Simulation summary

DFT-LDA predicts that HfZrSi₂ (P2₁/m) (lattice fixed to that of ZrTiSi₂) has a density of states within about 0.2 eV of the Fermi level of 0.240 states/eV per atom. DFT-LDA predicts that FeBN₂ (P3̄m1) (at a pressure of 2 GPa) has a density of states within about 0.2 eV of the Fermi level of 0.444 states/eV per atom.